Calculations on CrCa₅N₅ (Pbcm) with HSE06 yield a calculated band gap Eg of 1.72 eV.